DFT results

## NiAgCu₅ (space group #160), +2% biaxial strain in the (0001) plane
r²SCAN results
(0001) out-of-plane strain: -1.554 %

## NaCuSe (space group P63/mmc)
PET-OMAD-S (machine-learned potential) results
min. optical phonon freq. at Γ (imag. as negative): 48.03 cm^-1

## SrPtCuZn (space group R3m)
GGA-PBEsol results
remark: without LO-TO splitting
highest-frequency Γ mode without LO–TO splitting: 228 cm^-1

## In₃GaAsSb₃ (space group #160), -0.8% biaxial strain in the (10-10) plane
GGA-PBEsol results
strain energy: 1.114 meV/atom
average in-plane stress (σ_xx + σ_yy)/2 (tensile > 0): -0.699 GPa

## SrMoTeO₆ (space group #149)
HSE results
min. optical phonon freq. at Γ (imag. as negative): -256.2 cm^-1

## Zn₂Hg₃Te₅ (space group #119)
GGA-PBEsol results
elastic stiffness constant C44: 20.90 GPa
Poisson's ratio (Voigt–Reuss–Hill average): 0.340
longitudinal acoustic velocity (polycrystalline average): 3.045 km s⁻¹
shear sound speed (polycrystalline): 1.500 km s⁻¹
elastic Debye temperature θ_D: 158.2 K

## monoclinic benzene (C₆H₆), -3% biaxial strain in the (001) plane
r²SCAN+D3(BJ) results
remark: doubtful
m_h* (harmonic average over directions): 2.159 m_e

## PdSiS₂Se (space group #12)
HSE results
calculated lowest direct bandgap: 2.387 eV

## HfVCo₂B₆ (space group #12)
MACE-MPA-0 (machine-learned potential) results
Hill shear modulus: 170.8 GPa
Young's modulus (Voigt–Reuss–Hill average): 428.6 GPa
Poisson's ratio (Voigt–Reuss–Hill average): 0.255
longitudinal acoustic velocity (polycrystalline average): 8.015 km s⁻¹
shear sound speed (polycrystalline): 4.599 km s⁻¹
elastic Debye temperature θ_D: 745.9 K

## NbSn₂Te₃SSe₂ (space group #8)
optPBE-vdW results
calculated band-gap energy: 0.00 eV

## Ni5Pd (space group P4/mmm)
r²SCAN+rVV10 results
V/N: 11.2 Å3/atom

## Ruddlesden-Popper Ba2SnO4 (space group I4/mmm)
r²SCAN results
calculated band-gap energy: 3.45 eV

## Fe3Ge2 (space group R-3m), spins 120° order
HSE results
total magnetic moment per atom: 0.00 μ_B/atom
measured: Fe1.5Ge (alloy, Ni2In type, P63/mmc): saturation moment per atom = 0.84 μB

## CoTeBr (space group P3m1)
r²SCAN+rVV10 results
compression modulus: 33 GPa

## α-tetrathiafulvalene (C6H4S4) (space group P21/c), at 6 GPa
r²SCAN+D3(BJ) results
remark: without LO-TO splitting
highest-frequency Γ mode without LO–TO splitting: 3267 cm^-1

## Al₂Ti₂O₇ (space group #12)
HSE results
V/N: 11.4 Å3/atom